{"formula": "reaction Ru(dmbd)(CO)* → Ru(dmbd)* + CO* on Ru(10-11)", "case": "dmbd: 2,3-dimethylbutadiene", "xc": "rev-vdW-DF2", "Ru-C separation at the saddle point for the dissociating bond [Å]": 2.39, "imaginary frequency of the transition state (magnitude, rigid slab) [cm-1]": 89, "transition-state net Bader charge of the adsorbate [e]": -0.46, "ΔZPE‡ (forward) [eV]": 0.02}
{"formula": "reaction Ru(tmm)(CO)2* → Ru(tmm)(CO)* + CO* on Al-terminated RuAl(100)", "case": "tmm: trimethylenemethane", "xc": "rev-vdW-DF2", "remark": "the barrier may be far too high, as the path may not begin at the reactant's lowest pose", "Ru-C separation at the saddle point for the dissociating bond [Å]": 2.77, "imaginary frequency of the transition state (magnitude, rigid slab) [cm-1]": 69, "transition-state net Bader charge of the adsorbate [e]": -3.08, "ΔZPE‡ (forward) [eV]": -0.02}